Computed values

Task: estimate the a hydrogen-like model (on r2SCAN's band mass) result for a V_{K} center in KZnP (P6_3/mmc) (remark: a hydrogen-like estimate).
Answer: EA − EV 0.06 eV and depth of the defect's deepest level from the nearer band edge 0.06 eV

Q: What does a learned potential, on a structure that the potential relaxed and DFT didn't give for Hf9NiGe4 (I4/mcm)?
A: The MLIP-relaxed volume (no DFT relaxation) is 18.83 Å³/atom, the E_f (MLIP energy and geometry, not DFT-relaxed) is -0.587 eV per atom and the MLP-predicted formation energy with respect to competing phases for a structure relaxed by the MLP only, without DFT is 106 meV/atom.